{"formula": "zinc-blende HgTe", "case": "+1.6% uniaxial strain along [110]", "xc": "DFT (LDA)", "E(ε) − E(0) [meV/atom]": 0.984, "axial stress under uniaxial loading (tensile positive) [GPa]": 0.668}
{"formula": "cubic CoTi2 intermetallic", "sg": "Fm-3m", "xc": "DFT (PBEsol)", "lowest zone-center optical phonon frequency (negative if imaginary) [cm-1]": 244.3}
{"formula": "hexagonal CaHgGeSb2", "sg": "P-6m2", "case": "-2.4% biaxial strain in the (0001) plane, other dimensions held", "xc": "DFT (r2SCAN)", "mean nearest-neighbour distance [angstrom]": 2.782, "minimum first-shell coordination distance d_min of Hg [angstrom]": 2.758, "maximum distance from Hg to its first-shell neighbors [angstrom]": 2.776}
{"formula": "monoclinic tin germanide SnGe7", "sg": "Cm", "xc": "PET-OMat-S (machine-learned potential)", "heat of formation [eV atom⁻¹]": 0.03}
{"formula": "beta-Ge3N4", "xc": "r2SCAN+D3(BJ)", "static relative permittivity": 9.3, "measured": "Ge3N4 (phase not stated): static permittivity = 6.5 (film)"}
{"formula": "La2MoSbTe2", "sg": "P-4m2", "xc": "MACE-MPA-0 (machine-learned potential)", "stiffness matrix element C11 [GPa]": 68.68, "stiffness matrix element C12 [GPa]": 47.49, "stiffness matrix element C13 [GPa]": 31.65, "stiffness matrix element C33 [GPa]": 67.87, "stiffness matrix element C44 [GPa]": -5.69}
{"formula": "monoclinic SnGeSi4N8", "sg": "Pm", "xc": "DFT (PBEsol)", "minimum first-shell coordination distance d_min of N [angstrom]": 1.695, "maximum distance from N to its first-shell neighbors [angstrom]": 2.000}
{"formula": "Zr2Si4C3Ge3", "sg": "P3m1", "xc": "DFT (PBE)", "remark": "doubtful: it includes the strain energy of another functional's geometry", "heat of formation [eV atom⁻¹]": 0.13}
{"formula": "monoclinic RhCo intermetallic", "sg": "Pm", "xc": "DFT (PBE)", "remark": "doubtful: it includes the strain energy of another functional's geometry", "heat of formation [eV atom⁻¹]": 0.09}
{"formula": "monoclinic lead lanthanum zirconium oxide PbLa2ZrO6", "sg": "P21/c", "xc": "DFT (PBE)", "remark": "doubtful: it includes the strain energy of another functional's geometry", "heat of formation [eV atom⁻¹]": -2.86}
{"formula": "monoclinic Pt4Si3Ge", "sg": "Pm", "case": "-3% biaxial strain in the (001) plane", "xc": "DFT (r2SCAN)", "maximum distance from Pt to its first-shell neighbors [angstrom]": 3.034, "strain along the (001) plane normal [%]": 3.068}
{"formula": "trigonal SnPBr", "sg": "P3m1", "case": "on the lattice of SnAsBr", "xc": "r2SCAN+rVV10", "mean nearest-neighbour distance [angstrom]": 2.721, "P-site bond length averaged over the 3 nearest neighbours [angstrom]": 2.558}